Computed values

Compound & Symmetry & System & Method & Result \\
\hline
Ba4Sn3Ge9 & Cm & - & DFT-PBEsol & volume 25.2 Å³/atom \\
SrNiCu2Ga4(10-10) surface & R-3m, No. 166 & 4.7 Å film & DFT-HSE06 & work function 3.67 eV \\